Task: estimate the SevenNet-0+D3(BJ) (machine-learned potential) result for InScO3 in C2/m.
Answer: atomic volume 12.8 Å³ per atom

Task: estimate the PBE result for ScTi2V in Pmm2 (cell parameters taken from ScHf2V).
Answer: DOS within ~0.2 eV of EF 1.385 states/eV per atom, ⟨vF⟩ 1.715 10⁵ m/s, spin polarization near EF 12.81 % and maximum site-projected spin moment 1.607 μ_B